Compound; Symmetry; Case; Functional; Remark; ¹⁹⁷Au isotropic hyperfine coupling constant [MHz]; ¹⁹⁷Au hyperfine anisotropy parameter (A_∥ − a_iso)/2 [MHz]
diamond cubic elemental silicon; Fd-3m, #227; complex of substitutional Au and substitutional Sn (Au(Si)–Sn(Si)), charge 0, spin 1/2, about Cs symmetry, nucleus: Au with 3 Si at 2.36 to 2.40 Å and 1 Sn at 2.67 Å, part of the defect, 2.4 Å from the atom with the most spin; DD-PBE0 on HSE06 geometries; "transition-metal guests' couplings missed their lab check; the orbital term is left out, and may be large"; -23.5; 17.7